| Crystal | Symmetry | Functional | Result |
|---|---|---|---|
| In0.25Al0.125Ga0.625As–Al0.25Ga0.75As0.75Sb0.25 heterointerface, pseudomorphic on GaAs(001) | - | HSE06+SOC | conduction-band offset (Al0.25Ga0.75As0.75Sb0.25 minus In0.25Al0.125Ga0.625As) 0.348 eV; valence-band offset (In0.25Al0.125Ga0.625As minus Al0.25Ga0.75As0.75Sb0.25) -0.237 eV; calculated band gap E_g of In0.25Al0.125Ga0.625As 1.16 eV; calculated band gap E_g of Al0.25Ga0.75As0.75Sb0.25 1.27 eV |
| BaMg5Zn2 (121) surface | Immm, #71 | DFT-r2SCAN | work function Φ 3.4 eV |
| AlAs (110)/tetragonal BaTiO3 (110) interface, lattice match 3 | - | r2SCAN+rVV10 | work of separation 1.27 J/m2; smallest cross-interface atomic separation 1.78 Å |
| CuGaS2 (110) with a NaBr (110) overlayer | - | r2SCAN+rVV10 with HSE06 band edges | valence-band offset (NaBr minus CuGaS2) -2.46 eV; conduction-band offset (NaBr minus CuGaS2) 0.694 eV |
| ZnxCd1−xTe (x = 0.0625)–CdxMg1−xTe (x = 0.9375) heterointerface, pseudomorphic on CdTe(001) | - | HSE06+SOC | conduction-band offset (Cd0.9375Mg0.0625Te minus Zn0.0625Cd0.9375Te) 0.0380 eV; valence-band offset (Zn0.0625Cd0.9375Te minus Cd0.9375Mg0.0625Te) 0.0528 eV; calculated band gap E_g of Zn0.0625Cd0.9375Te 1.27 eV; calculated band gap E_g of Cd0.9375Mg0.0625Te 1.36 eV |
| Fm-3m NdSe(100) on P-3m1 TiSe2(0001) | - | r2SCAN+rVV10 | work of separation 1.56 J/m2; smallest cross-interface atomic separation 2.88 Å; V_CPD -2.99 eV |
| KHgF3 (110)/SnTe (110) interface | - | r2SCAN+rVV10 | work of separation 0.988 J/m2; smallest cross-interface atomic separation 2.06 Å; dipole potential step across the interface 0.543 eV |
| Pt (110)/TlInS2 (10-12) interface, lattice match 2 | - | r2SCAN+rVV10 | smallest cross-interface atomic separation 2.30 Å; dipole potential step across the interface 0.889 eV |